{"compound": "BaMgSF2", "space_group": "P4mm, tetragonal", "method": "PET-MAD-S 1.6 (machine-learned potential)", "lowest ω_opt(Γ) (< 0 if imaginary) [cm-1]": 113.3, "average lattice thermal conductivity at 300 K [W/(m·K)]": 2.713, "lattice thermal conductivity κ_⊥ (normal to c) at 300 K [W/(m·K)]": 2.982, "c-axis lattice thermal conductivity at 300 K [W/(m·K)]": 2.175, "average κ_L at 300 K (isotopically pure) [W/(m·K)]": 2.720}
{"compound": "Hf4Cr", "space_group": "I4/m, tetragonal", "system": "on the lattice of Hf4W", "method": "r²SCAN", "lowest ω_opt(Γ) (< 0 if imaginary) [cm-1]": 24.83}
{"compound": "NaScSe2", "space_group": "R-3m", "method": "GGA-PBEsol", "lowest ω_opt(Γ) (< 0 if imaginary) [cm-1]": 129.2, "average lattice thermal conductivity at 300 K [W/(m·K)]": 4.557, "lattice thermal conductivity κ_⊥ (normal to c) at 300 K [W/(m·K)]": 5.561, "c-axis lattice thermal conductivity at 300 K [W/(m·K)]": 2.550, "average κ_L at 300 K (isotopically pure) [W/(m·K)]": 4.653}
{"compound": "AuPt2Zn", "space_group": "P4/mmm, tetragonal", "method": "optB88-vdW", "lowest ω_opt(Γ) (< 0 if imaginary) [cm-1]": 69.62}
{"compound": "W3MoC2Si2", "space_group": "P3m1", "method": "GGA-PBEsol", "lowest ω_opt(Γ) (< 0 if imaginary) [cm-1]": 64.48}
{"compound": "BaPb3O4", "space_group": "I4mm, tetragonal", "system": "+0.75% uniaxial strain along [100]", "method": "GGA-PBEsol", "lowest ω_opt(Γ) (< 0 if imaginary) [cm-1]": 57.75, "orientationally averaged electronic relative permittivity ε_r,∞": 6.260, "n_∞ (orientational average)": 2.502}
{"compound": "ordered InAs0.25P0.75", "space_group": "Pm-3m, cubic", "system": "+2% uniaxial strain along [110]", "method": "HSE", "lowest ω_opt(Γ) (< 0 if imaginary) [cm-1]": 42.18}
{"compound": "Sb4BNAs4", "space_group": "I-4", "method": "r²SCAN", "lowest ω_opt(Γ) (< 0 if imaginary) [cm-1]": 69.50}
{"compound": "α-Sr2VO4", "space_group": "I4/mmm", "system": "+2.4% biaxial strain in the (100) plane", "method": "r²SCAN", "lowest ω_opt(Γ) (< 0 if imaginary) [cm-1]": 117.5}
{"compound": "In3Al2AsSb4", "space_group": "R3m", "system": "-1.5% biaxial strain in the (0001) plane, other dimensions held", "method": "r²SCAN", "lowest ω_opt(Γ) (< 0 if imaginary) [cm-1]": 27.88}
{"compound": "HfTiGe2O8", "space_group": "I-4", "system": "at 8 GPa", "method": "r²SCAN", "lowest ω_opt(Γ) (< 0 if imaginary) [cm-1]": 154.1, "orientationally averaged electronic relative permittivity ε_r,∞": 5.110, "n_∞ (orientational average)": 2.260, "birefringence n_∥ − n_⊥ relative to the optic axis": -0.080}
{"compound": "PdNiGe", "space_group": "P4/nmm, tetragonal", "system": "+1.5% biaxial strain in the (110) plane, other dimensions held", "method": "HSE", "lowest ω_opt(Γ) (< 0 if imaginary) [cm-1]": 98.30}